{"formula": "SnO2:Ta (P42/mnm, 3.12% of Sn sites, [Ta] = 8.6×10²⁰ cm⁻³)", "case": "periodic dopants in charge state q = 0, undoped lattice parameters from r2SCAN, w/o SOC", "xc": "TASK on r2SCAN geometries", "remark": "the same calculation in HSE06 missed its lab check", "Moss–Burstein shift from rigid-band filling of the pure host to the same electron concentration [eV]": 1.202, "Drude effective mass of the dopant-free host with as many conduction electrons, modelled with rigid bands [mₑ]": 0.388, "bare plasma frequency ωp of the pristine host under rigid-band n-type doping to the same carrier density [eV]": 1.75}
{"formula": "Rh–O bond cleavage in adsorbed RhO on Rh(211), leaving Rh* and O*", "xc": "rev-vdW-DF2", "Rh-O bond length in the transition state (breaking bond) [angstrom]": 2.82, "rigid-slab imaginary frequency at the first-order saddle point, given as a positive number [cm-1]": 194, "net Bader charge of the adsorbate at the transition state [e]": -0.69, "ΔZPE‡ (forward) [eV]": -0.02}